amorphous indium zinc oxide with an atomic In:Zn ratio of 2:1, O atom (bonded to 3 In; 3.64 Å from the defect) at an O vacancy with one H 2.5 Å away (charge -1; as H on metal; the missing O was bonded to 4 In; the metals nearest to the vacant site are In at 1.6 Å, In at 1.9 Å, In at 2.4 Å, In at 2.6 Å and Zn at 3.6 Å); DFT (r2SCAN) (remark: not checked against measurements; a learned potential made the glass; it may ionize in a larger cell; metals trap two of the electrons, and in HSE06 such forms are almost never as stable as charge +1; without the cell's charged background, about 0.2 eV higher per unit of positive charge; with the core hole its sign may differ); O 1s XPS binding energy shift (initial-state approximation) referenced to the mean of all O sites in the defect-free film -0.06 eV; O 1s BE shift (initial state only, same atom, defective minus pristine) 0.20 eV
surface reaction Hf(NH3)I2(ads) → Hf(NH2)(HI)I(ads) on HfN(100) with Hf/N termination; harmonic transition-state theory on rev-vdW-DF2 (remark: this method missed its lab check on barriers; only an estimate, as no saddle converged); decadic logarithm of the forward rate coefficient in s⁻¹ at 200 °C -1.5; decadic logarithm of the forward rate coefficient in s⁻¹ at 300 °C 1.0; decadic logarithm of the forward rate coefficient in s⁻¹ at 400 °C 2.8; log10(k_−1/s⁻¹), reverse step, T = 300 °C 11.3
gas-phase reaction Fe(CO)4(CNMe) → Fe(CO)4 + CNMe, CNMe: methyl isocyanide; a collision-limit estimate on r2SCAN-D4//PBE0-D3(BJ) (remark: not checked against measurements; a ground state's spin is unsure); maximum possible log10 k∞ at 200 °C, k∞ in s⁻¹ -2.8; maximum possible log10 k∞ at 300 °C, k∞ in s⁻¹ 1.1
amorphous gallium zinc oxide with an atomic Ga:Zn ratio of 2:1, O atom (bonded to 2 Ga and 1 Zn; 3.40 Å from the defect) at an O vacancy holding one H (charge +1; as H on metal; the missing O was bonded to 2 Ga and 1 Zn; nearest metals Ga at 1.7 Å, Zn at 1.8 Å, Ga at 3.0 Å, Zn at 3.3 Å and Ga at 3.5 Å); HSE06 on r2SCAN geometries (remark: such values missed their lab check; a learned potential made the glass); C_Q(¹⁷O) 5.82 MHz
splitting of surface-bound Si2H6 into 2 surface-bound SiH3 fragments on the (321) face of molybdenum already carrying 3.6 N(CH3)2 per square nanometer, surface cell area 1.11 nm²; rev-vdW-DF2 (remark: not checked against measurements; an adsorbed state may be short-lived; only a state on top of the layer, and a chemisorbed one may have been missed; it may split as it lands); ΔE_rxn (species adsorbed separately) -3.11 eV
zircon (ZrSiO4), P replacing Si (P_Si), charge state -1; DFT (r2SCAN); avg. Bader charge (3 O sites, 1.5 Å from defect center) -1.46 e; q_Bader(O) for one atom 2.3 Å from the defect center -1.19 e; q_Bader(Si) for one atom 2.9 Å from the defect center 3.14 e; q_Bader(Zr) for one atom 2.9 Å from the defect center 2.72 e; q_Bader(O) for one atom 3.0 Å from the defect center -1.44 e; q_Bader(Zr) for one atom 3.2 Å from the defect center 2.74 e
beta-gallia (C2/m), Be–Sn complex (Be_Ga–Sn_Ga), charge +1, at a 4-fold site of Ga and a 6-fold site of Ga, Cs symmetry, atom: the defect's Be, with 4 O as neighbours; HSE06 at r2SCAN's lattice; largest wavenumber from the one-atom partial Hessian (rest of the lattice frozen) 778 cm⁻¹
amorphous indium gallium oxide with an atomic In:Ga ratio of 1:2, In atom (bonded to 5 O; to 6 O without the defect; 3.32 Å from the defect) at an O vacancy (charge 0; the missing O was bonded to 1 In and 2 Ga; nearest metals In at 1.7 Å, Ga at 1.8 Å, Ga at 2.8 Å, Ga at 3.1 Å and In at 3.3 Å); LAK on r2SCAN geometries (remark: such values missed their lab check, which had only other elements; a learned potential made the glass; includes a lasting rearrangement of the glass); QCC C_Q for In-115 162 MHz
Cs single atom + V_S(top) + V_S(bottom), nearest pair, in free-standing 1T-TiS2 monolayer; r2SCAN+rVV10 (remark: not checked against measurements; the empty opening is metastable; assumes that the spin changes freely); out-of-plane migration barrier through the layer from the landing site 3.50 eV
amorphous indium zinc oxide with an atomic In:Zn ratio of 1:2, O atom (bonded to 2 In and 2 Zn; to 2 In and 3 Zn without the defect; 3.40 Å from the defect) at interstitial H (charge +1; as a hydroxyl; nearest metals Zn at 2.3 Å, Zn at 2.5 Å, Zn at 2.5 Å, In at 2.6 Å and Zn at 2.7 Å); DFT (r2SCAN) (remark: such values missed their lab check; a learned potential made the glass; the sign means little, as η is near 1); C_Q(¹⁷O) -2.68 MHz; η_Q 0.93
Ge(100)-(2×1) slab with one OH at the same end of every dimer in a row and one H at the opposite end, F atom (in F5W; bonded to W) of the adsorbed product of the step O-H* + WF6 → O-WF5* + HF, adsorbed at a surface density of 0.78 × 10¹⁴ per cm²; PBEsol ΔSCF on r2SCAN+rVV10 geometries (remark: not checked against measurements; the product may have lower forms; less sure, as electrons probably drifted into a level that the hole pulls down); chemical shift ΔE_b of the fluorine 1s binding energy relative to fluorine bonded to tungsten in WF6 vapour -3.81 eV
hydroxylated hexagonal La2O3(0001), with 10.0 OH per nm², band of the bend of OH bonded to three La (mixed with the bend of OH bonded to Hf and two La; the 3rd highest in wavenumber of 4 such; 6 modes per cell) at the reacting site before the step O-H* + O-HfCl3* → (O)2HfCl2* + HCl (earlier: HfCl4 binds at O-H and loses Cl as HCl), 1.2 nm² cell; r2SCAN+rVV10 (remark: such values missed their lab check in r2SCAN+rVV10; one of several forms of this termination); intensity-weighted band centre (harmonic) 496 cm⁻¹; harmonic freq. (deuterated, H → D) 364 cm⁻¹